First-principles data

Sr3Ca12Mg in P4/mmm
functional: r2SCAN
L* value: 90
CIE a*: -2
colour coordinate b*: 10
chroma (C*ab): 10

HfMg4Pd15 in P4/mmm
functional: r2SCAN
L* value: 79
CIE a*: 0.00
colour coordinate b*: -5
chroma (C*ab): 5

Ga3Ge2RuScY2 in Amm2
functional: r2SCAN
L* value: 75
CIE a*: 2
colour coordinate b*: -6
chroma (C*ab): 6

B3Ni5 in I4/mcm
functional: r2SCAN
L* value: 81
CIE a*: 3
colour coordinate b*: 5
chroma (C*ab): 6